First-principles data

Formula	Symmetry	System	Functional	Remark	¹⁷⁷Hf isotropic hyperfine parameter a_iso [MHz]	¹⁷⁷Hf anisotropic hyperfine parameter b (A∥ = a + 2b) [MHz]
monoclinic hafnium dioxide	P2_1/c, No. 14	La–Nb complex (La(Hf)–Nb(Hf)), charge +1, spin 1/2, about C1 symmetry, nucleus: Hf with 7 O at 2.02 to 2.22 Å, 2.22 Å from the atom with the most spin	r2SCAN on HSE06 geometries	the isotropic part lacks core polarization	-8.04	-0.39